Pd3Si-terminated Fe2P-type Pd2Si(0001) / 4 atomic planes of hcp Ru(0001) / Pd3Si-terminated Fe2P-type Pd2Si(0001) junction, bottom-to-top order, 3:19:3 commensurate interface supercell (surface cells per layer), max. strain 3.3%, layer-to-layer twist of close-packed rows 3°, then 3°, top and bottom electrodes aligned by r²SCAN (remark: an idealized interface; a lower structure may exist) → net Bader charge per unit area of the lower Pd2Si 0.3 e/nm², Bader net charge per nm² of interface, Ru -0.6 e/nm², net Bader charge per unit area of the upper Pd2Si 0.3 e/nm²